amorphous Si0.9Ti0.1O1.71N0.19 on 4H-SiC by r2SCAN with hybrid band edges (remark: a learned potential made the glass) -> hole barrier height 2.134 eV